Simulation summary

Task: estimate the r2SCAN shifted to the HSE06 gap+SOC result for CsKNa2I4 (space group P2/m).
Answer: refractive index extrapolated to infinite wavelength 1.78, clamped-ion dielectric permittivity ε(∞) 3.18, 589 nm refractive index 1.83, birefringence in the long-wavelength limit 0.012, birefringence Δn at 589 nm 0.013 and Abbe number (ν$_{d}$) 24